Calculated properties

Formula  Space group  System  Method  Remark  Result
TiTaWRu  P4mm  (110) surface, 4.4 Å film  r2SCAN+rVV10  -  surface energy 3.18 J/m2
Hf2NbAg  P4/mmm  neutral Hf-site vacancy, 32-atom cell  optB88-vdW  -  density of states within about 0.4 eV of the Fermi level 1.009 states/eV per atom
(100)-oriented trinickel aluminide surface  Pmmn  8.1 Å film  WC  -  density of states within about 0.2 eV of the Fermi level 1.362 states/eV per atom
Cd2SeTe  P4/nmm  (100) surface, 6.2 Å film  DFT-r2SCAN  -  surface energy 0.55 J/m2
TeO2  Fdd2  (010) surface, 7.9 Å film  DFT-HSE06  -  surface energy 0.43 J/m2
CaMg4Rh  Pmma  substitutional Cd impurity at the Mg site (6-fold site), 1 in 16  DFT-r2SCAN  -  substitution energy -0.09 eV
Co2Ni7  P-31m  -  DFT-PBEsol  -  bulk modulus 233 GPa
chalcopyrite magnesium silicon arsenide  -  substitutional Ca impurity at the Mg site, 1 in 16  DFT-r2SCAN  -  substitution energy -0.38 eV
(11-20)-oriented FePd3 surface  R-3m  4.1 Å film  DFT-r2SCAN  -  mean distance to the nearest neighbour 2.540 Å; distance between the film's outermost nuclei 2.682 Å; shortest distance between two atoms 2.359 Å
(110)-oriented VPt4 surface  I4/m  13.0 Å film  DFT-HSE06  -  work function 4.97 eV
BaRuO4  I41/a  -  DFT-r2SCAN  not the ground state  volume 16.7 Å³/atom
CaPt2GaSi  Cmme  substitutional Fe impurity at the Pt site (5-fold site), 1 in 12  DFT-HSE06  -  density of states within about 0.4 eV of the Fermi level 0.425 states/eV per atom; spin polarisation near the Fermi level -0.77 %; net spin moment of the cell 3.356 μB; largest spin moment on one atom 3.013 μB
Hf2TiS4Se2  P-3m1  substitutional Br impurity at the Se site, 1 in 8  PET-MAD-S 1.6+D3(BJ) (machine-learned potential)  -  substitution energy -0.54 eV
Ti3Pt5  P4/mmm  neutral Pt vacancy (next to 5 Pt and 5 Ti), 32-atom cell, Pt-rich  DFT-PBEsol  -  formation energy 1.97 eV
Mg3Ni2In2  R-3m  (11-20) surface, 11.2 Å film  rev-vdW-DF2  -  work function 4.30 eV
(10-10)-oriented Y2ZrIr3 surface  P6_3/mmc  9.8 Å film  DFT-PBEsol  -  surface energy 1.96 J/m2
(100)-oriented CaLa2ThN4 surface  I4/mmm  5.1 Å film  r2SCAN+D4  -  surface energy 0.73 J/m2
Sr4RhAg  -  (010) slab, about 14 Å thick (on the ordered crystal's own axes), with Ca for the outermost Sr  vdW-DF-C09  -  density of states within about 0.2 eV of the Fermi level 0.603 states/eV per atom
Ti3W2Zn  P4/mmm  -  PET-OMat-S (machine-learned potential)  -  lowest optical phonon at the zone centre (negative if imaginary) 80.79 cm⁻¹
Y2IrGa  P4/mmm  neutral Y-site vacancy, 32-atom cell, from the pure elements  PET-MAD-S 1.6 (machine-learned potential)  -  formation energy 1.36 eV
braggite PdPt3S4  -  -  PBEsol+DMFT  -  largest lasting moment of a d shell in the paramagnet 0.000 μB; largest instantaneous moment of a d shell 0.821 μB
La2SeF2Cl2  R-3m  -  rVV10  -  bulk modulus 44 GPa
HfTa3V8  P3m1  neutral Ta-on-vanadium antisite (site 3 of 4), 36-atom cell, from the pure elements  DFT-HSE06  doubtful: it includes the strain energy of another functional's geometry  formation energy 0.27 eV
InAlTe3  R3m  -  optB88-vdW  -  volume 30.4 Å³/atom